1. nickel monosilicide (space group Pnma), MnP-type structure, axes b < a < c, in tension along [101], other stresses relaxed: r2SCAN (remark: this method missed its lab check; not well converged with the k-mesh, so an early peak may not be real) ideal strength normalized by Young's modulus 0.032
2. silicon dioxide (space group P3_121), α-quartz structure, in tension along [0001], other stresses relaxed: r2SCAN (remark: this method missed its lab check; in r2SCAN an instability sets in before the peak) ideal strength normalized by Young's modulus 0.793